Calculated properties

Within r²SCAN, Li2PaMoO6 (space group P-1) is found to have a formation energy of -2.74 eV/atom.

Within r²SCAN, ordered Ba0.25Ca0.75Au (space group P4/mmm) is found to have a states at the Fermi level of 0.65 per eV per atom.

Within r²SCAN+rVV10, BaIrAs (space group P2_13) is found to have a wavelength (dip in reflectance) of 700 nm and a reflectance (dip in reflectance) of 38 %.

Na2AgPaCl8 (space group P2/m) was studied in HSE06, where its computed least direct gap equals 2.08 eV, its computed band gap with spin-orbit coupling equals 1.85 eV and its computed least direct gap with spin-orbit coupling equals 1.89 eV.